First-principles data

With r2SCAN with semicore states, we obtain for an O atom (bonded to 1 In and 2 Ga at 1.80 to 2.25 Å) in amorphous InGaZnO4 cooled from the melt at 3 K/ps (no defects, quench #2) (remark: such values missed their lab check; a learned potential made the glass; the sign means little, as η is near 1) a quadrupole coupling C_Q of ¹⁷O of 5.40 MHz.
Calculations on an O atom (bonded to 2 In and 2 Zn; to 2 In and 1 Zn without the defect; 2.94 Å from the defect) at an O vacancy holding two H (charge +2; as one H on metal and a hydroxyl; the missing O was bonded to 1 In, 1 Ga and 2 Zn; nearest metals Zn at 1.8 Å, Zn at 2.0 Å, Ga at 2.2 Å, In at 2.9 Å and Zn at 3.3 Å) in amorphous In-Ga-Zn oxide (In:Ga:Zn = 2:1:2) with LAK on r2SCAN geometries (remark: such values missed their lab check; a learned potential made the glass) yield a quadrupole coupling C_Q of ¹⁷O of 2.87 MHz.
Calculations on an O atom (bonded to 4 In; 2.35 Å from the defect) at an O vacancy (charge +2; the missing O was bonded to 3 In; nearest metals In at 2.2 Å, In at 2.6 Å, In at 2.7 Å, In at 3.4 Å and In at 3.7 Å) in non-crystalline In2O3 with HSE06 on r2SCAN geometries (remark: such values missed their lab check; a learned potential made the glass; includes a lasting rearrangement of the glass) yield a quadrupole coupling C_Q of ¹⁷O of 4.09 MHz.